DFT results

When HCOOH(ads) → COOH(ads) + H(ads) on acetylacetonate-covered Mo(321) (1.8 ligands/nm²) (1.67 nm² cell, acac: acetylacetonate) is calculated with optB88-vdW//rev-vdW-DF2 (remark: the same calculation in rev-vdW-DF2 missed its lab check on clean surfaces' barriers; the layer has a lower arrangement that the search missed; the clean surface's cell may differ in width), the transition-state energy relative to that on the clean surface, both referenced to the gas phase is -0.10 eV.
We ran DFT-HSE06 on a Sr substitutional on Li (Sr_{Li}) in rhombohedral LiNbO3 (space group R3c) (remark: this method missed its lab check on levels) and found that its 0–0 transition energy for hole capture starting from charge state 0 is 4.57 eV, its Franck–Condon relaxation energy on hole trapping by the 0 charge state is 0.50 eV, its mean phonon energy Eph for capture of a hole by the 0 charge state is 52 meV, its lower bound on the HR factor for hole capture at charge 0 is 9.6, its classical activation barrier to radiationless hole capture at a centre of charge 0 is 8.34 eV and its peak emission energy Eem for hole capture at charge 0 (if radiative) is 4.07 eV.
We ran DD-r2SCAN on F on O's site next to In on Hf's site in monoclinic HfO2 (space group P21/c) (in its lowest form at each charge) (remark: the supercell may bias an open shell's anisotropy; not checked against measurements) and found that its slope of defect formation energy vs. (001) biaxial tensile strain, charge state +1, Fermi level at VBM is -41 meV/% and its slope of defect formation energy vs. tensile strain, uniaxial stress along [100], charge +1, Fermi level at the valence band edge is -2 meV/%.
We ran LAK on r2SCAN geometries on a Zn atom (bonded to 4 O; 3.77 Å from the defect) at an O vacancy holding one H (charge +1; as H on metal; the missing O was bonded to 1 Ga and 3 Zn; nearest metals Ga at 1.7 Å, Zn at 2.0 Å, Zn at 2.1 Å, Zn at 2.6 Å and Zn at 3.4 Å) in amorphous In-Ga-Zn oxide (In:Ga:Zn = 1:3:6) (remark: such values missed their lab check; a learned potential made the glass) and found that its C_Q(⁶⁷Zn) is 15.2 MHz.